First-principles data

crystal; space group; method; remark; E_form [eV/atom]
tetragonal CaNi₂Cu₄; I4/mmm; vdW-DF-cx; doubtful: it includes the strain energy of another functional's geometry; -0.04
hexagonal Ca₂Au₃Zn₆; P-62m; r²SCAN+SOC; doubtful: it includes the strain energy of another functional's geometry; -0.44
monoclinic Sc₄SbS₄; C2/m; SG4; doubtful: it includes the strain energy of another functional's geometry; -1.67
monoclinic Li₂PbSnS₂Se₂; P2; AM05; doubtful: it includes the strain energy of another functional's geometry; -0.74
hexagonal AuCuGa₂O₄; P-6m2; MACE-MPA-0+D3(BJ) (machine-learned potential); -; -1.40
trigonal Co₃NiCu₄; P3m1; rMS-RPBEl; doubtful: it includes the strain energy of another functional's geometry; 0.07
SrPbTe2; P-31m; r2SCAN; -; -1.22
Ag2BiInS4; Pmn21; PBEsol; doubtful: it relaxed to a cell whose proportions differ from the given one's by over 8%; -0.29
cubic Pt₂In₃Ga; Pn-3m; r2SCAN; -; -0.57
BaPdIn; C2/m; HSE06; doubtful: it includes the strain energy of another functional's geometry; -0.72
monoclinic Ba₂Au₆Tl₅In; Pm; SevenNet-l3i5 (machine-learned potential); -; -0.36
tetragonal CaCu₂GeSe₄; I-42m; r2SCAN; -; -0.73
trigonal HfWN; P3m1; r²SCAN+D3(BJ); -; -0.76
orthorhombic Mn₇CrCo; Fmm2; MACE-MPA-0 (machine-learned potential); -; 0.02
cubic V₃Ir; Fm-3m; r²SCAN+rVV10; -; -0.47
Ba4AsSe2; Cmcm; r²SCAN+SOC; doubtful: it includes the strain energy of another functional's geometry; -1.76
tetragonal Cs₂AlHF₄; P4/mmm; r2SCAN; -; -2.86
hexagonal Ca₆Pd₂Ge; P-62m; BEEF-vdW; doubtful: it includes the strain energy of another functional's geometry; -0.51
Ag8AlGa5; Pm; r2SCAN; -; 0.03
monoclinic Li₃PTe₂Se₂; Pc; LDA; doubtful: it includes the strain energy of another functional's geometry; -0.59
orthorhombic GaAlSe₃; Cmc2₁; rev-vdW-DF2; -; -0.64
monoclinic La₂NiAgZn; P2₁/m; PBEsol; -; -0.31
hexagonal Cu₇Zn₂; P-62m; GAM; doubtful: it includes the strain energy of another functional's geometry; 0.02
CaTi2N3; Immm; PBEsol; -; -1.67